DFT results

surface reaction SiCl₂* → SiCl* + Cl* on the Ni-terminated δ-Ni₂Si(100) surface (axes b < a < c) | harmonic transition-state theory on optB88-vdW//rev-vdW-DF2 (remark: the same calculation in rev-vdW-DF2 missed its lab check on barriers) | log10 of the forward rate constant in s⁻¹ (200 °C) 11.8 | log10 of the forward rate constant in s⁻¹ (300 °C) 11.9 | log10 of the forward rate constant in s⁻¹ (400 °C) 12.0 | log10 of the backward rate constant in s⁻¹ (300 °C, per site at unit coverages) 10.2 | log10 of the reaction probability per collision from the gas (300 °C) 0.0